DFT results

## PdPtGe2 (Pmc21)
LAK results
remark: doubtful: it includes the strain energy of another functional's geometry
formation energy per atom: -0.34 eV atom⁻¹

## Cd1 P2 Sn1 (R3m, No. 160)
PBEsol+D3(BJ) results
remark: doubtful: it includes the strain energy of another functional's geometry
formation energy per atom: 0.06 eV atom⁻¹
experimental value: Cd1 P2 Sn1 (I-42d): formation enthalpy = -89.8 kJ/mol

## Co1 Ge1 Pt1 Si1 (P4mm, No. 99)
vdW-DF-C09 results
remark: doubtful: it includes the strain energy of another functional's geometry
formation energy per atom: -0.29 eV atom⁻¹

## Co4 Cu1 S8 Zn1 (F-43m, No. 216)
PET-OMat-S (machine-learned potential) results
formation energy per atom: -0.47 eV atom⁻¹